Computed values

When the appearance of O⁺ from gaseous PtOF under electron impact (co-products: PtF + 2 e⁻) is calculated with CCSD(T)//ωB97X-D3(BJ) (remark: not checked against measurements; a ground state's spin is unsure), the thermodynamic energy threshold E_thr at 0 K is 17.85 eV.
We ran r²SCAN on r²SCAN+rVV10 geometries on the reaction Si-N + H2O → Si-OH + H-N of one molecule with one Si-N bond in hydrogenated amorphous silicon carbonitride (SiCN:H) with 21% H (modelled as Si46N32C26H28) (at one 1.79 Å bond picked as typical, with the attacked Si bonded to 4 N, and the leaving N to 3 Si at angles of 115° and 124° to the bond) (remark: barely checked against measurements; the glass is a bond-switching model; this glass's gap and easiest reactions may be those of defects; probably about 0.2 eV too low, to judge by coupled cluster on molecules) and found that its saddle-point energy (isolated molecule + pristine glass taken as zero) is 2.07 eV.
We ran r²SCAN+rVV10 on Ti(NMe2)4 adsorbed on a free monolayer of WSe2 (undissociated, 0.66 molecules/nm²) and found that its nearest nonbonded approach of adsorbate H to surface Se is 2.85 Å and its largest change in titanium-nitrogen bond length on adsorption is -0.017 Å.
When *NHN → *NH + *N over Ru(0001) is calculated with harmonic transition-state theory on rev-vdW-DF2 (remark: this method missed its lab check on barriers), the log10 kf(200 °C) in s⁻¹ is 7.1, the log10 kf(300 °C) in s⁻¹ is 8.2, the log10 kf(400 °C) in s⁻¹ is 9.0 and the log10 of the reverse rate coefficient in s⁻¹ per surface site at 300 °C, for unit coverages of the reacting species is -11.6.
We ran HSE06 on r²SCAN geometries on a Zn atom (bonded to 5 O at 1.91 to 2.47 Å) in amorphous InGaZnO4 (cooled at 270 K/ps) (defect-free, quenched sample 1) (remark: such values missed their lab check; a learned potential made the glass) and found that its ⁶⁷Zn NQCC (C_Q) is 25.3 MHz.
When Ca5Ge3 (space group I4/mcm, no. 140) (DFT-r2SCAN optimised crystal structure) is calculated with r²SCAN + Boltzmann transport with a constant mean free path (remark: this method missed its lab check; the structure isn't fully relaxed; its Fermi surface is small, so slight doping could change this greatly; a component's sign depends on the scattering that is assumed; the bands' parts of the mean Hall coefficient nearly cancel, so unequal scattering could change even its sign), the ordinary Hall effect (OHE) coefficient in a weak a-axis magnetic field at 295 K (negative for electrons) is 31.2 ×10⁻¹⁰ m³/C, the ordinary weak-field Hall coefficient at 295 K with the field along the c axis (negative for electron-like carriers) is -93.9 ×10⁻¹⁰ m³/C and the ordinary Hall effect (OHE) coefficient averaged over orientations at 295 K (weak field, negative for electrons) is -10.5 ×10⁻¹⁰ m³/C.
When the etch reaction CuCl2(s) + 2 pyridine(g) → CuCl2(py)2(g) (py = pyridine) of periodic bulk crystal of CuCl2 (space group C2/m) is calculated with HSE06-D3(BJ)//r²SCAN+rVV10 (remark: only r2SCAN+rVV10 has a lab check's verdict), the energy change of the overall reaction per etched atom is -0.23 eV.
We ran r²SCAN+rVV10 on Ga-doped tetragonal (P42/nmc) Hf0.5Zr0.5O2 with Ga on 6.25% of cation sites and compensating vacancies on 1.56% of O sites (on a (111) polar-phase template at -2% epitaxial strain, in its own energetically favored orientation, one Hf15Zr15Ga2O63 quasirandom configuration) (remark: not checked against measurements; the tetragonal cell is distorted, and is tetragonal only on average) and found that its shortest edge length of the pseudo-cubic unit cell is 5.063 Å, its intermediate pseudocubic lattice parameter is 5.079 Å and its pseudocubic long-axis length is 5.176 Å.
We ran r²SCAN+rVV10 on the reaction Si-H* + ZrCl4 → Si-ZrCl3* + HCl (ligand exchange on a hydrogen-ended surface) on H-passivated Si(111) with a single H on every outermost Si atom (calculated in a cell of 1.15 square nanometers) and found that its ZPVE correction to ΔE‡ referenced to the adsorbed reactants is -0.06 eV, its ΔZPE (separated reactants → transition state) is -0.05 eV, its vibrational zero-point contribution to the adsorption energy ΔE_ads in the pre-reaction complex is 0.01 eV and its vibrational zero-point energy of the separated products relative to the separated reactants is -0.05 eV.
We ran HSE06 on Cd-substituted polar orthorhombic HfO2 with Cd on 6.25% of cation sites and 3.12% of the O sites vacant to compensate it (cell and ions relaxed to zero stress, single Hf30Cd2O62 SQS cell) (remark: not checked against measurements) and found that its a-axis lattice constant is 5.249 Å, its b-axis lattice parameter is 5.034 Å and its c-axis lattice parameter is 5.100 Å.
We ran LDA on rescaled PBEsol geometries on a Cu(650) slab (space group Fm-3m, no. 225) (non-reconstructed, misoriented from the (110) plane) (remark: not checked against measurements) and found that its E_vac − EF is 4.75 eV. Experiment gives Cu (Fm-3m) a work function of 4.6 eV (approximate value).
We ran LDA on wurtzite ZnO with 66.7% Mg on the cation sublattice ((0001)-oriented film at 0% biaxial strain, single Mg32Zn16O48 special quasirandom structure, monodomain) (remark: not checked against measurements) and found that its piezoelectric stress coefficient e33 is 1.70 C/m2, its piezoelectric stress coefficient e31 is -0.70 C/m2, its piezoelectric stress coefficient e15 is -0.46 C/m2 and its effective piezoelectric stress coefficient e31,f of a clamped film is -1.81 C/m2.
We ran r²SCAN with spin–orbit coupling on B1 YAs (DFT-r2SCAN optimised crystal structure) and found that its ballistic conductance per unit area across the (001) plane is 0.0715 ×10¹⁵ S/m², its ballistic conductance per unit area across the (110) plane is 0.0716 ×10¹⁵ S/m² and its ballistic conductance per unit area across the (111) plane is 0.0729 ×10¹⁵ S/m².
When gaseous NH2Cl (name: chloroamine) is calculated with CCSD(T)//ωB97X-D3(BJ), the vertical ionization potential is 10.38 eV.
We ran r2SCAN on an O atom (neighbours Ga at 1.83 Å (which has 3 O), Zn at 1.99 Å (4 O), Zn at 2.06 Å (4 O), Zn at 2.11 Å (4 O); 3.25 Å from the defect) at an O vacancy (charge +1; the missing O was bonded to 1 Ga and 3 Zn; nearest metals Ga at 1.8 Å, Zn at 2.3 Å, Zn at 2.3 Å, Zn at 2.4 Å and Zn at 3.5 Å) in amorphous Ga-Zn oxide (Ga:Zn = 1:5) (remark: a learned potential made the glass; this form is never the stable one in HSE06) and found that its atomic s spin population ρs in the PAW sphere is 0.003 electrons and its p contribution to the atom's net spin in its projector augmented-wave (PAW) sphere is 0.040 electrons.
We ran r²SCAN+rVV10//rev-vdW-DF2 on the reaction Co(EtCp)2* → Co(cyclo[C(CHCH3)CHCHCHCH])(EtCp)* + H* on Si-terminated CoSi2(111) (remark: the same calculation in rev-vdW-DF2 missed its lab check; the barrier may be too low, as DFT didn't follow the whole path) and found that its Ea from the adsorbed reactant is 1.34 eV and its Ea,app (from the gas-phase reactant) is -0.62 eV.
When gaseous ZnEt(nPr) (name: ethyl(propyl)zinc) is calculated with ωB97M-V//ωB97X-D3(BJ) (remark: not checked against measurements), the adiabatic ionization energy (AIE) is 8.13 eV.
When the reaction CoCp2(g) → Co(s) + 15/2 C(s) + 5/2 CH4(g) is calculated with RPBE//rev-vdW-DF2 (remark: this method missed its lab check, putting depositions too far uphill), the ΔE_rxn (electronic) is -3.97 eV, the ΔG_rxn (200 °C, each gas at 1 bar) is -4.63 eV, the ΔG_rxn (300 °C, each gas at 1 bar) is -4.75 eV and the ΔG_rxn (400 °C, each gas at 1 bar) is -4.87 eV.
We ran r2SCAN on C (space group Fd-3m, no. 227) (shear plane (111), shear direction [-1-12], remaining stresses zero) and found that its relative volume change at 21% shear strain is 1.8 %, its relative volume change at 24.5% shear strain is 2.7 %, its relative volume change at 26.2% shear strain is 3.4 %, its relative volume change at 27.1% shear strain is 3.8 % and its relative volume change at 27.6% shear strain is 4.0 %.
When an O atom (bonded to 1 In and 2 Ga at 1.84 to 2.21 Å) in a-In-Ga-O (cation ratio In:Ga = 1:2) (quenched sample no. 2, free of defects) is calculated with HSE06 on r²SCAN geometries (remark: such values missed their lab check; a learned potential made the glass), the electric quadrupole coupling constant C_Q of the O-17 nucleus is -2.97 MHz.
We ran DLPNO-CCSD(T)/CBS//B3LYP-D4 plus ωB97M-V/SMD solvation on the aqueous cleavage of the P-O bond of [P(O)(OH)2-OP(O)2(OH)]⁻ by water (3 further explicit waters, in pure water, an alternative to the lowest path found, dissociative path) (remark: this method missed its lab check; rough, as a constrained structure stands in for a saddle) and found that its maximum Gibbs energy rise from the reactants or any minimum to a later transition state at 25 °C is 118.9 kJ/mol.
When H trapped at a vacancy of Si in TiSi2 (space group Cmcm) (the lowest of the inequivalent Si sites, H next to 3 Ti and 3 Si) is calculated with r²SCAN+rVV10 on rescaled r²SCAN geometries (remark: not checked against measurements), the vacancy trapping energy of interstitial hydrogen neglecting zero-point energy (positive when trapping is favorable) is 1.05 eV and the energy released when the vacancy captures an interstitial H atom (positive if exothermic, with r²SCAN zero-point correction) is 1.10 eV.
We ran r²SCAN+rVV10 on Si-substituted ZrO2 with the tetragonal P42/nmc structure and an Si cation fraction of 6.25% (on a (111) polar-phase template at +3% epitaxial strain, in its own energetically favored orientation, one Zr30Si2O64 quasirandom configuration) (remark: the tetragonal cell is distorted, and is tetragonal only on average) and found that its V/N_cation is 34.44 Å^3 and its mean biaxial stress (tension positive) is 4.8 GPa.
When an O atom (bonded to 1 In, 1 Ga and 1 Zn; 2.99 Å from the defect) at an O vacancy holding two H (charge 0; as two H on metals; the missing O was bonded to 1 Ga and 3 Zn; nearest metals Zn at 1.7 Å, Zn at 1.9 Å, Zn at 1.9 Å, Ga at 2.4 Å and In at 3.5 Å) in amorphous In-Ga-Zn-O (In:Ga:Zn = 1:2:1) is calculated with r2SCAN (remark: not checked against measurements; a learned potential made the glass; includes a lasting rearrangement of the glass; with the core hole its sign may differ), the initial-state O 1s binding energy relative to the average for oxygen in the defect-free film is 0.23 eV and the initial-state chemical shift of the O 1s XPS binding energy from the same atom's defect-free value is 0.10 eV.
When the fragmentation of an isolated AlCl2(NCO) molecule into AlCl2⁻ and NCO upon electron attachment is calculated with CCSD(T)//ωB97X-D3(BJ) (remark: not checked against measurements), the thermodynamic energy threshold E_thr at 0 K is 2.87 eV.
We ran HSE06 on wurtzite GaN alloyed with Mg and Ti at 8.33% and 8.33% of the cation sites, respectively (cell and ions relaxed to zero stress, single Ga40Mg4Ti4N48 SQS cell) (remark: not checked against measurements) and found that its a-axis lattice constant is 3.211 Å and its c-axis lattice parameter is 5.177 Å.
We ran PBEsol on Gd-substituted polar orthorhombic Hf0.5Zr0.5O2 with Gd on 6.25% of cation sites and 1.56% of the O sites vacant to compensate it ((111)-oriented film at +1% biaxial strain, single Hf15Zr15Gd2O63 special quasirandom structure) (remark: not checked against measurements) and found that its orientationally averaged static dielectric constant, clamped cell is 25.8, its static dielectric constant perpendicular to the film plane at constant strain is 24.8, its ε∞ (mean) is 5.25, its static dielectric constant along the long a axis at fixed strain is 22.0, its constant-strain static dielectric constant, b-axis component is 27.6 and its static dielectric tensor component ε33 at fixed strain, with 3 along the polar axis c is 27.7.
We ran PBE0-D3(BJ)/SMD//B3LYP-D4 with no outer waters and a literature proton hydration energy on the aqueous equilibrium [Ni(H2PO4)(H2O)5]⁺ ⇌ [Ni(HPO4)(H2O)5] + H⁺ (ligand, in any protonation state: phosphate) (remark: the same calculation in ωB97M-V/SMD missed its lab check; the method's mean absolute error on like measurements is 4.1 log units) and found that its acid ionization constant (pK_a) at 25 °C is 5.2.
We ran transition-state theory on r²SCAN+rVV10 on tetrakis(dimethylamido)hafnium adsorbed on a full inhibitor layer of pivalic acid (bound by tBuCOOH + NH2* → C5H9O2* + NH3; 3.4 per nm²) on amorphous Si3N4 with 4.3 NH2 and 4.3 NH per nm² (1.16 nm² cell, gas at 10 Pa) (remark: not checked against measurements; one patch of a glass that a learned potential made; the slab has a lower form; with estimated vibrations) and found that its log₁₀ of the equilibrium fractional surface coverage of the undissociated molecule at 250 °C, reactions excluded is -9.8.
We ran PBE0-D3(BJ)//ωB97X-D3(BJ) on the gas-phase dissociation tBuSH → StBu + H (parent molecule: tert-butanethiol) (remark: not checked against measurements) and found that its bond dissociation energy (BDE) at 0 K is 3.61 eV.
We ran r²SCAN+rVV10 on Mo(110) slab, initially bare, with S surface coverage of 3.6 atoms per square nanometre (simulation cell with a 0.84 nm² cross-section parallel to the surface) (remark: from a provisional projection) and found that its mean ICOHP per S-Mo bond, added S with 4 Mo neighbors is -2.53 eV and its mean ICOBI per S–Mo bond, added S with 4 Mo neighbours is 0.42.
When a single H atom on a pristine freestanding h-BN monolayer (at the transition state for permeation) is calculated with r²SCAN+rVV10 (remark: bonds of the sheet break open), the energy cost of deforming the sheet is 5.55 eV and the total spin magnetic moment is 1 Bohr magnetons.